Simulation summary

hydroxylated wurtzite ZnO(0001) surface with 5.6 OH per nm² in bridge sites, surface Zn atom (bonded to 3 O, and to N of the adsorbate; 1.2 Å below the adsorbate-free surface's top heavy atom) beside the adsorbed product of the step O-Ga(NMe2)2* + H2O → O-Ga(NMe2)(OH)* + HNMe2 (earlier: Ga(NMe2)3 monomer binds at O-H and loses NMe2 as HNMe2), areal coverage of 0.92 per square nanometer by PBEsol ΔSCF on r2SCAN+rVV10 geometries (remark: its lab check passed, but had no case like this; the slab has an unscreened polarization field; the slab's own field lowers the top's lines by roughly 0.2 eV against the substrate's; the product may have lower forms) → Zn 2p3/2 CLS relative to the substrate component 0.18 eV